Calculated properties

Zn3Ga2Al3 (Cmcm, orthorhombic) | DFT-r2SCAN | free-carrier plasma frequency: 7.91 eV | root mean square (RMS) electron velocity on the Fermi surface: 11.2 ×10⁵ m/s | ρλ: 9.30 ×10⁻¹⁶ Ω m² | minimum unscreened plasma frequency: 6.76 eV | largest principal value of ω_p: 8.91 eV | resistivity–mean free path product along the best axis: 7.56 ×10⁻¹⁶ Ω m²
NiCoRhO4 (P4_122, tetragonal) | r²SCAN+U | free-carrier plasma frequency: 0.83 eV | root mean square (RMS) electron velocity on the Fermi surface: 0.86 ×10⁵ m/s | ρλ: 64.2 ×10⁻¹⁶ Ω m² | minimum unscreened plasma frequency: 0.76 eV | largest principal value of ω_p: 0.96 eV | resistivity–mean free path product along the best axis: 49.5 ×10⁻¹⁶ Ω m²
ordered Ba0.75Ca0.25Pd2 (R3m, rhombohedral) | DFT-r2SCAN | free-carrier plasma frequency: 2.27 eV | root mean square (RMS) electron velocity on the Fermi surface: 3.36 ×10⁵ m/s | ρλ: 40.9 ×10⁻¹⁶ Ω m² | minimum unscreened plasma frequency: 2.19 eV | largest principal value of ω_p: 2.42 eV | resistivity–mean free path product along the best axis: 32.5 ×10⁻¹⁶ Ω m²
Ba2MgZn4Ga3 (P-4m2, tetragonal) | DFT-r2SCAN | free-carrier plasma frequency: 4.45 eV | root mean square (RMS) electron velocity on the Fermi surface: 6.36 ×10⁵ m/s | ρλ: 16.7 ×10⁻¹⁶ Ω m² | minimum unscreened plasma frequency: 3.99 eV | largest principal value of ω_p: 4.67 eV | resistivity–mean free path product along the best axis: 15.0 ×10⁻¹⁶ Ω m²